Calculated properties

With ωB97M-V/C-PCM//B3LYP-D4, we obtain for the reaction of the F⁻ anion with Y(OH)F(H2O)–OY(OH)2(H2O) (model compound for Y2O3) that cleaves the Y–O linkage in water (1 M etchant, 3 more waters treated explicitly, bond from the metal to the incoming group forms first) (remark: this method missed its lab check; in ωB97M-V/SMD it lies below a neighboring minimum, so is no barrier from that side; includes the metal's uptake of water; the metal may hold too few waters; forms with a further bridge, which can be much lower, were left out) a Gibbs energy of the second transition state relative to the separated reactants (Y-O breaks and H transfer, 25 °C) of -132.0 kJ/mol.

Calculations on the aqueous cleavage of the Si-O bond of SiH(SiH3)2-OH (a cluster model of silicon) by F⁻ (3 further explicit waters, etchant at 1 mol/L, associative path) with DLPNO-CCSD(T)/CBS//B3LYP-D4 plus ωB97M-V/SMD solvation (remark: this method missed its lab check; in ωB97M-V/SMD it lies below a neighboring minimum, so is no barrier from that side) yield a Gibbs energy of the second transition state relative to the separated reactants (Si-O breaks and 2 H transfers, 25 °C) of 90.6 kJ/mol.

Calculations on Y–O bond cleavage in YCl2(H2O)-OY(OH)2(H2O) (a cluster model of Y2O3) by HF2⁻ in aqueous solution (1 M etchant, 3 more waters treated explicitly, bond from the metal to the incoming group forms first) with ωB97M-V/C-PCM//B3LYP-D4 (remark: this method missed its lab check; includes the metal's uptake of water; the metal may hold too few waters; forms with a further bridge, which can be much lower, were left out) yield a Gibbs energy of the second transition state relative to the separated reactants (Y-F forms, 25 °C) of -202.2 kJ/mol.

Calculations on the aqueous cleavage of the Si-O bond of Si(OSiH3)2(CH3)-OSiH3 (a cluster model of a low-k organosilicate) by HF with H3O⁺ (3 further explicit waters, etchant at 1 mol/L, its parts already together, associative path) with r²SCAN-D4/SMD//B3LYP-D4 (remark: this method missed its lab check; in ωB97M-V/SMD it lies below a neighboring minimum, so is no barrier from that side) yield a Gibbs energy of the second transition state relative to the separated reactants (H transfer, 25 °C) of 75.3 kJ/mol and a Gibbs energy of the third transition state relative to the separated reactants (Si-O breaks, 25 °C) of 62.5 kJ/mol.

Calculations on the aqueous cleavage of the Si-O bond of Si(OH)3-OAs(OH)2 (a cluster model of arsenic-doped oxide) by HF with HCl (3 extra explicit H2O, [preassociated etchant] = 1 M, associative mechanism) with r²SCAN-D4/SMD//B3LYP-D4 (remark: this method missed its lab check; in ωB97M-V/SMD it lies below a neighboring minimum, so is no barrier from that side) yield a Gibbs energy of the second transition state relative to the separated reactants (H transfer, 25 °C) of 26.8 kJ/mol and a Gibbs energy of the third transition state relative to the separated reactants (H transfer, 25 °C) of 29.7 kJ/mol.

With LC-ωPBE-D3(BJ)/SMD//B3LYP-D4, we obtain for HF-induced splitting of Si(OSiH3)2(OH)-OH (SiO2 model cluster) at its Si–O bond under aqueous conditions (associative attack at 1 molar etchant, with 3 more water molecules included explicitly) (remark: this method missed its lab check) a Gibbs energy of the second transition state relative to the separated reactants (3 H transfers, 25 °C) of 51.1 kJ/mol and a Gibbs energy of the third intermediate relative to the separated reactants (adduct, 25 °C) of 26.5 kJ/mol.

Calculations on the aqueous cleavage of the Si-H bond of Si(OH)-H on an edge of a ten-atom cage cut from silicon and capped with H, as on a (100) face (a cluster model of silicon) by water (helped by NH3) (3 further explicit waters, etchant at 1 mol/L, associative path) with PBE0-D3(BJ)/SMD//B3LYP-D4 (remark: this method missed its lab check; no saddle was found, so a constrained structure stands in for it) yield a Gibbs energy of the second transition state relative to the separated reactants (Si-H breaks, 25 °C) of 71.3 kJ/mol.

Calculations on the oxidative attack of H2O2 together with HCl on the Si–Si bond of the silicon model cluster SiH2(OH)-SiH3 in water (3 extra explicit H2O, preassociated etchant at 1 mol/L, multistep oxidation) with r²SCAN-D4/SMD//B3LYP-D4 (remark: this method missed its lab check; in ωB97M-V/SMD it lies below a neighboring minimum, so is no barrier from that side) yield a Gibbs energy of the second transition state relative to the separated reactants (H transfer, 25 °C) of 35.4 kJ/mol.

With r²SCAN-D4/SMD//B3LYP-D4, we obtain for acid-assisted (H3O⁺) Si–N bond breaking by H2O at SiF2-NH in the Si3N4 model ring SiF2NH(SiH2NH)3 in aqueous medium (associative attack at 1 molar etchant, with 3 more water molecules included explicitly) (remark: this method missed its lab check; in ωB97M-V/SMD it lies below a neighboring minimum, so is no barrier from that side) a Gibbs energy of the second transition state relative to the separated reactants (H transfer, 25 °C) of 9.6 kJ/mol.

Calculations on the aqueous cleavage of the Si-Br bond of SiH3-Br by HF2⁻ (3 further explicit waters, etchant at 1 mol/L, associative path) with ωB97M-V/SMD//B3LYP-D4 (remark: this method missed its lab check; no saddle was found, so a constrained structure stands in for it) yield a Gibbs energy of the second transition state relative to the separated reactants (Si-Br breaks, 25 °C) of -26.8 kJ/mol.

With r²SCAN-D4/SMD//B3LYP-D4, we obtain for the aqueous cleavage of the Si-O bond of Si(CH=CH2)(CH3)2-OSiH3 (a cluster model of a silylated oxide or low-k film) by HF (associative attack at 1 molar etchant, with 3 more water molecules included explicitly) (remark: this method missed its lab check; in ωB97M-V/SMD it lies below a neighboring minimum, so is no barrier from that side) a Gibbs energy of the second transition state relative to the separated reactants (Si-O breaks and 2 H transfers, 25 °C) of 87.7 kJ/mol.

With ωB97M-V/SMD//B3LYP-D4, we obtain for the aqueous cleavage of the Si-O bond of Si(OH)3-OGe(OH)3 (a cluster model of SiGe's oxide) by HF2⁻ with NH4⁺ (3 extra explicit H2O, [preassociated etchant] = 1 M, associative mechanism) (remark: this method missed its lab check; in ωB97M-V/SMD it lies below a neighboring minimum, so is no barrier from that side) a Gibbs energy of the second transition state relative to the separated reactants (H transfer, 25 °C) of 25.8 kJ/mol and a Gibbs energy of the third transition state relative to the separated reactants (Si-O breaks, 25 °C) of 27.1 kJ/mol.

Calculations on the aqueous cleavage of the In-As bond of In(OH)2(H2O)-AsH2 (a cluster model of InAs) by water (no further explicit waters, etchant at 1 mol/L, hydrolysis) with PBE0-D3(BJ)/SMD//B3LYP-D4 (remark: this method missed its lab check; in ωB97M-V/SMD it lies below a neighboring minimum, so is no barrier from that side; includes the metal's uptake of water; the metal may hold too few waters) yield a Gibbs energy of the second transition state relative to the separated reactants (In-As breaks, 25 °C) of 73.9 kJ/mol.

Calculations on the aqueous oxidation of the Ge-Si bond of Ge(OH)2-Si on an edge of a ten-atom cage cut from silicon and capped with H, as on a (100) face, with Si elsewhere (a cluster model of SiGe) by H2O2 (explicit solvation by 3 extra waters, 1 molar etchant, oxidation in more than one elementary step) with r²SCAN-D4/SMD//B3LYP-D4 (remark: this method missed its lab check; in ωB97M-V/SMD it lies below a neighboring minimum, so is no barrier from that side) yield a Gibbs energy of the second transition state relative to the separated reactants (Ge-Si breaks and H transfer, 25 °C) of 43.9 kJ/mol.

With ωB97M-V/C-PCM//B3LYP-D4, we obtain for the aqueous cleavage of the Si-N bond of Si(NH2)3-N(SiH3)2 (a cluster model of silicon nitride) by water (helped by acetic acid) (3 further explicit waters, etchant at 1 mol/L, associative path) (remark: this method missed its lab check; in ωB97M-V/SMD it lies below a neighboring minimum, so is no barrier from that side) a Gibbs energy of the second transition state relative to the separated reactants (H transfer, 25 °C) of 13.9 kJ/mol.

With PBE0-D3(BJ)/SMD//B3LYP-D4, we obtain for In–As bond cleavage in InCl2(H2O)-AsH2 (a cluster model of InAs) by OH⁻ in aqueous solution (extra explicit H2O: 3, etchant: 1 mol/L, reaction type: hydrolysis) (remark: this method missed its lab check; in ωB97M-V/SMD it lies below a neighboring minimum, so is no barrier from that side; includes the metal's uptake of water; the metal may hold too few waters) a Gibbs energy of the second transition state relative to the separated reactants (In-As breaks, 25 °C) of 25.1 kJ/mol.